Calculated properties

amorphous In-Ga-Zn oxide (In:Ga:Zn = 5:1:3), Zn atom (bonded to 4 O at 1.91 to 1.98 Å), defect-free, quenched sample 5 by HSE06 on r2SCAN geometries (remark: such values missed their lab check; a learned potential made the glass) -> quadrupole coupling C_Q of ⁶⁷Zn 13.4 MHz
amorphous phase of In-Ga-Zn-O with 1:2:1 cation stoichiometry, Ga atom (bonded to 4 O; 3.81 Å from the defect) at an O vacancy with two H 2.2 and 4.7 Å away (charge +2; as one H on metal and a hydroxyl; the missing O was bonded to 2 In, 1 Ga and 1 Zn; the metals nearest to the vacant site are Zn at 2.0 Å, Ga at 2.1 Å, In at 2.5 Å, In at 2.9 Å and Ga at 3.2 Å) by HSE06 on r2SCAN geometries (remark: such values missed their lab check; a learned potential made the glass) -> quadrupole coupling C_Q of ⁷¹Ga 15.9 MHz
shorted metal-ferroelectric-metal structure of Pca2_1 Hf₀.₅Zr₀.₅O₂(001) with Mo(110) as top and bottom electrodes, film 8 cation planes thick, ordered alloy, bcc Mo coherently strained to the film, abrupt single-domain model, polarization relative to cubic fluorite, V for every outermost cation and 1/2 O added per outermost cation at the top interface, polarized away from the top interface by r2SCAN+rVV10 (remark: not checked against measurements; sensitive to spin) -> out-of-plane electric field in the film (negative if it opposes the polarization) -4.1 MV/cm
amorphous In-Ga-Zn oxide (In:Ga:Zn = 3:1:1), O atom (bonded to 4 In; 3.41 Å from the defect) at an O vacancy (charge +2; the missing O was bonded to 2 In and 1 Ga; nearest metals Ga at 1.8 Å, In at 2.0 Å, In at 2.5 Å, In at 3.4 Å and Zn at 3.5 Å) by DFT-r2SCAN (remark: not checked against measurements; a learned potential made the glass; includes a lasting rearrangement of the glass; without the cell's charged background, about 0.2 eV higher per unit of positive charge; with the core hole its sign may differ) -> initial-state O 1s binding-energy shift (relative to its element's mean in the defect-free film) 0.89 eV, initial-state O 1s binding-energy shift (relative to the same atom without the defect) 0.19 eV
a free-standing (110) film of 10 cation layers cut from rock salt (Fm-3m) GaN, 2×2 cell, with 5 H2O taken up on each face per 50 Å² cell by LDA on r2SCAN+rVV10 geometries (remark: not checked against measurements; sensitive to the arrangement of H) -> magnitude of the difference between its faces' vacuum levels 0.02 eV
Ni6 supported on trimethylsilylated α-cristobalite SiO₂(101) with OSiMe3 and OH surface densities of 2.4 and 2.4 nm⁻², respectively, lowest-energy structure found, unreacted with the surface by rev-vdW-DF2 (remark: the same calculation in r2SCAN+rVV10 missed its lab check; may include a change of the surface itself; an atom lies within the surface; rests on an intact structure that is metastable against reacting with the surface) -> energy per atom relative to the bulk metal 2.05 eV, energy to split into adsorbed clusters of 4 and 2 atoms 2.56 eV, energy to split into adsorbed clusters of 3 and 3 atoms 2.23 eV
Si–O bond cleavage in the silicon oxynitride cluster model Si(OH)₃-OSi(NH₂)₃ by HF₂⁻ in aqueous solution, associative pathway, 3 additional explicit waters, etchant concentration 1 mol/L by LC-ωPBE-D3(BJ)/SMD//B3LYP-D4 (remark: this method missed its lab check) -> Gibbs energy of the reactant complex relative to the separated reactants (25 °C) -10.5 kJ/mol, Gibbs energy of the first transition state relative to the separated reactants (Si-F forms, 25 °C) 33.9 kJ/mol, Gibbs energy of the intermediate relative to the separated reactants (adduct, 25 °C) 18.0 kJ/mol, Gibbs energy of the second transition state relative to the separated reactants (Si-O breaks, 25 °C) 36.9 kJ/mol, Gibbs energy of the product complex relative to the separated reactants (25 °C) 12.8 kJ/mol
Si–Cl bond cleavage by F⁻ in Si(SiH₃)₃–Cl (a cluster model of halogen-etched silicon) in aqueous solution, cluster-continuum, 1 added explicit waters, etchant at 1 M, addition–elimination via an adduct by PBE0-D3(BJ)/SMD//B3LYP-D4 (remark: this method missed its lab check; rough, as its top isn't a saddle; with so few waters the barrier may be far off) -> Gibbs energy barrier at 25 °C (largest rise from the reactants or any minimum reached first) 28.1 kJ/mol, log10 of the Eyring rate per bond in s⁻¹ (25 °C, 1 mol/L of etchant) 7.9
Al vacancy near the interface of pseudomorphic Al₀.₅Ga₀.₅N on GaN(0001), in Al₀.₅Ga₀.₅N, 4.1 Å from interface 1 (GaN (0001), Ga face, against Al₀.₅Ga₀.₅N), 4 N first neighbours by HISS (remark: one site in one model; a metastable level in HSE06; the defect moves or rebonds away from this site; not converged with the cell's size; the same calculation in HSE06 missed its lab check) -> transition level above valence band of GaN (+3/+2) 1.43 eV
amorphous phase of In-Ga-Zn-O with 2:1:3 cation stoichiometry, O atom (bonded to 2 Ga and 1 Zn at 1.81 to 1.99 Å), pristine, quenched model 3 by HSE06 on r2SCAN geometries (remark: such values missed their lab check; a learned potential made the glass) -> quadrupole coupling C_Q of ¹⁷O 5.17 MHz
bare Mo(110) surface, C atom (bonded to 3 C and Ru) of intact adsorbed Ru(EtCp)2, 0.89 nm⁻² coverage by RPBE ΔSCF on r2SCAN+rVV10 geometries (remark: not checked against measurements; partly dissociated, with a bond stretched by over 18%) -> core-level C 1s binding-energy shift (relative to C bonded to 3 C and Ru in gaseous Ru(EtCp)2, after adding the adsorbate-free surface's work function) -0.65 eV
rutile SnO2 (P42/mnm), Hg on Sn's site, charge 0, spin 1, about D2h symmetry, nucleus: Sn with 6 O at 2.04 to 2.07 Å, 3.75 Å from the atom with the most spin, mean of 4 alike by DD-PBE0 on HSE06 geometries -> net spin on the atom (in its Voronoi cell) 0.000 electrons
ZrC (Fm3̄m), Ti diffusion by exchange with a vacancy, replacing zirconium, with a zirconium-site vacancy as its partner by DFT-r2SCAN (remark: not checked against measurements; a lower path may be missing; activation energies built on it missed their lab check) -> migration barrier (in all three dimensions) 5.37 eV, top of the highest hop in which the guest moves (above the lowest guest-vacancy pair) 5.16 eV
P on Si's site with added H near the interface of HfO2/SiO2 on Si0.75Ge0.25(001) strained to Si, 7.3 Å into the Si0.75Ge0.25 from interface 1, the upper (001) face of Si0.75Ge0.25 against SiO2 by TASK (remark: one site in one model; a metastable level in HSE06; the passivant doesn't stay bonded at the defect; the same calculation in HSE06 missed its lab check) -> transition level above valence band of Si0.75Ge0.25 (+2/+1) 0.04 eV
β-Si₃N₄, N monovacancy complexed with B at the Si position, N sublattice position coordinated by 3 Si atoms, mean separation 1.73 Å, total spin magnetization 0 μB (charge state 0), 1 μB (charge state -1) by DFT-HSE06 (remark: one charge is never the lowest (negative U); from an extrapolated curve; such barriers missed their lab check, and real ones can be far lower) -> classical capture barrier from the configuration-coordinate curves (electron capture at charge 0) 0.01 eV
gas-phase reaction SiHCl₃ + HBr → SiBrCl₃ + H₂ by ωB97X-D3(BJ) -> reaction entropy at 298 K and 1 bar -28.1 J/(mol K), zero-point contribution to the reaction enthalpy -9.2 kJ/mol
GaN (wurtzite), Cr content 25% of cation sites, fully relaxed, single Ga₃₆Cr₁₂N₄₈ SQS by r2SCAN+rVV10 (remark: not checked against measurements) -> lattice constant a 3.192 Å, lattice constant c 5.157 Å
reaction Zr(N(CH3)2)3(Cp)* → Zr(N(CH3)2)2(Cp)* + N(CH3)2* on Al-terminated D023-ZrAl3(110) by harmonic transition-state theory on optB88-vdW//rev-vdW-DF2 (remark: the same calculation in rev-vdW-DF2 missed its lab check on barriers) -> log10 of the forward rate constant in s⁻¹ (200 °C) 9.5, log10 of the forward rate constant in s⁻¹ (300 °C) 9.9, log10 of the forward rate constant in s⁻¹ (400 °C) 10.1, log10 of the backward rate constant in s⁻¹ (300 °C, per site at unit coverages) -6.5, log10 of the reaction probability per collision from the gas (300 °C) 0.0
boundary diffusion of Ir in hcp Ru along the (101̄1)[12̄10] symmetric tilt boundary by DFT-PBEsol (remark: the same calculation in r2SCAN missed its lab check) -> activation energy including any defect formation (along [1-210]) 4.08 eV, activation energy including any defect formation (along [10-1-2]) 4.87 eV, activation energy in the easiest direction minus the bulk's -1.62 eV, activation energy in the easiest direction minus the bulk's, plus the segregation energy -1.63 eV
Mg impurity at the bcc W Σ9 (114)[11̄0] symmetric tilt GB, with 1.17 solute atoms per square nanometre by DFT-PBEsol (remark: the same calculation in r2SCAN missed its lab check) -> segregation energy from its most stable site in bulk W (negative if bound) (most stable site) -1.28 eV
O-vacancy–2F complex near the interface of an Al₂O₃ overlayer on In₀.₅Ga₀.₅As(110), 0.3 Å inside the amorphous Al₂O₃ layer, measured from interface 1 with the upper (110) face of In₀.₅Ga₀.₅As by DFT-HSE06 (remark: one site in one model; includes a wider rearrangement of the stack; not checked against measurements) -> binding energy (positive if bound) relative to 2 separate atoms of interstitial F 5.6 Å into the amorphous Al2O3 (Fermi level at the VBM of In0.5Ga0.5As) 0.34 eV, binding energy (positive if bound) relative to 2 separate atoms of interstitial F 5.6 Å into the amorphous Al2O3 (Fermi level at mid-gap of In0.5Ga0.5As) -0.18 eV, binding energy (positive if bound) relative to 2 separate atoms of interstitial F 5.6 Å into the amorphous Al2O3 (Fermi level at the CBM of In0.5Ga0.5As) -0.70 eV
Ni₂Si (Pnma), Pt at the Ni position, most stable of the symmetry-inequivalent sites, chemical-potential limits from the pure elements or the onset of spontaneous vacancies, other compounds neglected by DFT-r2SCAN (remark: not checked against measurements) -> solution energy (Ni-rich, Pt from bulk Pt) 0.11 eV, solution energy (Si-rich, Pt from bulk Pt) -0.68 eV
vacancy on the Si site near the interface of SiO₂ and relaxed Si₀.₇₅Ge₀.₂₅ (001), 1.2 Å into the Si0.75Ge0.25 from interface 1, at a site bonded to 1 Ge + 1 O + 2 Si by DFT-HSE06 (remark: one site in one model; the carrier is trapped on other atoms nearby; its rebonding leaves an atom further out short of a bond) -> net spin moment (charge state +1) 1 μB, shortest distance across the vacancy, Si-Ge (charge state +1) 2.60 Å, largest Hirshfeld spin of one atom, on Ge (charge state +1) 0.51 μB
reaction Hf(NH2)CpCl* → HfCpCl* + NH2* on Hf/N-terminated HfN(100) by harmonic transition-state theory on optB88-vdW//rev-vdW-DF2 (remark: the same calculation in rev-vdW-DF2 missed its lab check on barriers) -> log10 of the forward rate constant in s⁻¹ (200 °C) 2.5, log10 of the forward rate constant in s⁻¹ (300 °C) 4.3, log10 of the forward rate constant in s⁻¹ (400 °C) 5.5, log10 of the backward rate constant in s⁻¹ (300 °C, per site at unit coverages) 9.5